[HSE06] monoclinic HfO₂ (space group #14), pair made of tungsten at the hafnium position and tin at the hafnium position (W_Hf–Sn_Hf): net spin moment (charge +2) = 0 μB, net spin moment (charge +1) = 1 μB, net spin moment (charge 0) = 2 μB, net spin moment (charge -2) = 2 μB
[HSE06] wurtzite GaN (space group P63mc), Be on Ga's site next to a vacancy of Ga (remark: Be_Ga–v_Ga(+1) can rearrange into a lower defect; the host may rearrange around Be_Ga–v_Ga(+1); Be_Ga–v_Ga can rearrange into a lower defect): net spin moment (charge +1) = 1 μB
[HSE06] monoclinic ZrO2 (space group P21/c), Cl on O's site next to Ge on Zr's site (remark: Cl_O–Ge_Zr(+5) may not be converged; the host may rearrange around Cl_O–Ge_Zr(+5)): net spin moment (charge +5) = 0 μB
[HSE06] alpha-Al2O3 (space group R-3c), Y on Al's site next to a vacancy of Al (remark: Y_Al–v_Al can rearrange into a lower defect): net spin moment (charge 0) = 1 μB, net spin moment (charge -1) = 0 μB, net spin moment (charge -3) = 0 μB
[HSE06] diamond cubic Si, pair made of substitutional carbon and substitutional carbon (C_Si–C_Si) (remark: another spin is within 0.1 eV): net spin moment (charge 0) = 0 μB
[HSE06] 4H-SiC (space group #186), sulfur at the carbon position (S_C): net spin moment (charge +2) = 0 μB, net spin moment (charge +1) = 1 μB, net spin moment (charge 0) = 0 μB
[HSE06] ordered Hf₀.₅Zr₀.₅O₂ (space group #7), pair made of magnesium at the hafnium position and fluorine at the oxygen position (Mg_Hf–F_O), chemically ordered alloy: net spin moment (charge -1) = 0 μB